Computed values

compound	system	functional	remark	result
cyclic CH(CH2CH3)CH2CH2CH2CH2 adsorbed on the Ir(211) surface	-	rev-vdW-DF2	this method missed its lab check	Ead (negative = bound) -0.99 eV; ΔEf [CH4(g)/H2(g) reference] 3.64 eV
CH3NHCHCH2 adsorbate on Ru(0001)	-	optB88-vdW//rev-vdW-DF2	the same calculation in rev-vdW-DF2 missed its lab check	Ead (negative = bound) -1.97 eV; formation energy taking CH4(g), NH3(g) and H2(g) as reference states 1.60 eV
HfI4 adsorbed on dried amorphous SiO2, with strained, exposed Si and 1.4 free OH per nm²	coverage 0.69 per nm², intact	r²SCAN+rVV10	this method missed its lab check; one small patch, and a learned potential made the glass; the surface is metastable, as it has a lower form; at best metastable, as a reacted form is lower in r2SCAN+rVV10	energy of adsorption, negative when adsorption is favorable -1.16 eV
AlMe3 adsorbed on hydroxylated α-Al2O3(0001), with 15.3 bridging OH per nm²	non-dissociative adsorption, θ = 0.73 nm⁻²	rev-vdW-DF2//r²SCAN+rVV10	not checked against measurements; counts from the monomer, though the vapour can be largely dimers	energy of adsorption, negative when adsorption is favorable -1.49 eV
Si3H8 adsorbed on Si/Ti-terminated C54-TiSi2(131) (axes a < b < c)	-	r²SCAN+rVV10//rev-vdW-DF2	the same calculation in rev-vdW-DF2 missed its lab check	Ead (negative = bound) -2.44 eV; ΔEf [SiH4(g)/H2(g) reference] -2.26 eV
surface-bound AlF3 on aluminum-terminated Al3Ta(110)	-	RPBE//rev-vdW-DF2	the same calculation in rev-vdW-DF2 missed its lab check	Ead (negative = bound) -1.81 eV; formation energy, ΔE_form, using solid Al, HF gas and H2 gas as references -5.32 eV
SiH3Cl on OH/H-terminated Si(100)-(2×1), one of each per dimer, with the OH groups all on one side of the dimer row	non-dissociative adsorption, θ = 0.85 nm⁻²	r²SCAN+rVV10	not checked against measurements	energy of adsorption, negative when adsorption is favorable -0.40 eV
SiH4 on an AlN(0001) slab with OH on three out of four top Al atoms and H2O on the others	non-dissociative adsorption, θ = 1.00 nm⁻²	r²SCAN+rVV10	not checked against measurements; the slab has an unscreened polarization field; the surface is metastable, as it has a lower form	energy of adsorption, negative when adsorption is favorable -0.22 eV
BHF2 adsorbate on Mo(110)	-	RPBE//rev-vdW-DF2	the same calculation in rev-vdW-DF2 missed its lab check	Ead (negative = bound) -0.53 eV; formation energy taking HF(g), BH3(g) and H2(g) as reference states -3.25 eV
Si(OMe)4 adsorbed on bare Cu(111)	non-dissociative adsorption, θ = 1.14 nm⁻²	r²SCAN+rVV10	this method missed its lab check	energy of adsorption, negative when adsorption is favorable -1.05 eV
CF4 on TiN(111) covered by a full layer of O at the positions the next N atoms would take	non-dissociative adsorption, θ = 1.08 nm⁻²	vdW-DF2	not checked against measurements; an idealized termination	energy of adsorption, negative when adsorption is favorable -0.20 eV
trimethylaluminum (TMA) adsorbed on clean IrO2(110)	non-dissociative adsorption, θ = 0.83 nm⁻²	r²SCAN+rVV10	this method missed its lab check; the thin slab distorts; counts from the monomer, though the vapour can be largely dimers; at best metastable, as a reacted form is lower in r2SCAN+rVV10	energy of adsorption, negative when adsorption is favorable -2.26 eV
adsorption system of C2H4 on hydroxylated HfO2(-111) (monoclinic phase), 2.3 terminal and 2.3 bridging OH nm^-2	non-dissociative adsorption, θ = 0.76 nm⁻²	HSE06-D3//r²SCAN+rVV10	not checked against measurements	energy of adsorption, negative when adsorption is favorable -0.60 eV
Cl adatom on β-Si3N4(10-10) bearing 4.5 NH2 and 4.5 NH groups per nm²	θ = 0.76 nm⁻²	r²SCAN+rVV10	not checked against measurements	energy of adsorption, negative when adsorption is favorable -1.75 eV; adsorption energy E_ads, with ½ E(Cl2) as the adsorbate reference -0.44 eV
adsorbed CF2 on bare Pt(111)	non-dissociative adsorption, θ = 0.94 nm⁻²	r²SCAN+rVV10	this method missed its lab check	energy of adsorption, negative when adsorption is favorable -3.04 eV
ZrCp(NMe2)3 adsorbed on hydroxylated wurtzite ZnO(10-10), with 3.0 terminal OH, 3.0 bridging OH and 3.0 H2O per nm²	coverage 0.75 per nm², intact	ωB97M-V//r²SCAN+rVV10	not checked against measurements; at best metastable, as a reacted form is lower in r2SCAN+rVV10	energy of adsorption, negative when adsorption is favorable -1.04 eV